First-principles data

BLYP gives TaMo2Cu2Al6 (space group Cm, No. 8) a density of states N(E) averaged over approximately EF ± 0.4 eV of 0.478 states/eV per atom.
GGA-PBEsol gives MnPt2Ni9 (space group P4/mmm, No. 123) a density of states N(E) averaged over approximately EF ± 0.4 eV of 1.381 states/eV per atom, a spin polarization near the Fermi level of -42.28 % and a highest spin moment of any atom of 3.383 μ_B.
AM05 predicts that Sn7Si5 (space group Cm, No. 8) has a density of states N(E) averaged over approximately EF ± 0.4 eV of 0.082 states/eV per atom.
GGA-PBE predicts that CrAu4 (space group I4/m, No. 87) (nonmagnetic calculation) (remark: doubtful) has a density of states N(E) averaged over approximately EF ± 0.4 eV of 1.486 states/eV per atom.
PBE+D3 predicts that Ag6AsPO8 (space group P23, No. 195) (P = 12 GPa) (remark: doubtful) has a density of states N(E) averaged over approximately EF ± 0.4 eV of 0.069 states/eV per atom.
optB88-vdW gives TaMo3S5Te3 (space group Pm, No. 6) a density of states N(E) averaged over approximately EF ± 0.4 eV of 0.315 states/eV per atom.
GGA-PBE predicts that ZrNb7N8 (space group Pmmm, No. 47) has a density of states N(E) averaged over approximately EF ± 0.4 eV of 0.459 states/eV per atom.
rev-vdW-DF2 predicts that Hf2Si4C3Ge3 (space group P3m1, No. 156) has a density of states N(E) averaged over approximately EF ± 0.4 eV of 0.290 states/eV per atom.
revPBE predicts that Cu2SSe (space group P3m1) has a density of states N(E) averaged over approximately EF ± 0.4 eV of 0.351 states/eV per atom.
GGA-PBEsol gives Pd2TeSe3 (space group P21, No. 4) (ε_biax = -0.75% in the (010) plane) a density of states N(E) averaged over approximately EF ± 0.4 eV of 0.562 states/eV per atom, a strain energy per atom of 0.713 meV/atom and an average of the two in-plane principal stresses (tension taken as positive) of -0.785 GPa.
revTPSS gives Co2Pd3Si10 (space group I4/mmm, No. 139) a density of states N(E) averaged over approximately EF ± 0.4 eV of 0.254 states/eV per atom.
GGA-PBE gives simple cubic Bi (space group Pm-3m) (remark: doubtful) a density of states N(E) averaged over approximately EF ± 0.4 eV of 0.638 states/eV per atom and a ΔE (vs. Cmce phase) of -23.96 meV/atom.